Within DFT (LDA), RhYGe (110) (space group #62) (film thickness 9.1 Å) (remark: doubtful: it includes the strain energy of another functional's geometry) is found to have an E_surf of 1.96 J/m2.

Hg2K2AsSb (11-20) (space group #156) (film thickness 4.7 Å) was studied in DFT-r2SCAN, where its E_surf equals 0.31 J/m2.